DFT results

Q: What does r2SCAN give for the point defect Nb_Al in AlRu (space group Pm-3m) (remark: not checked against measurements)?
A: The formation energy relative to the most stable Nb site in the extreme Ru-rich limit, where a native defect has zero formation energy is 0.00 eV, the formation energy relative to the most stable Nb site in the extreme Al-rich limit, where a native defect has zero formation energy is 0.00 eV and the ΔEf relative to the most stable Nb site (midpoint chemical potentials) is 0.00 eV.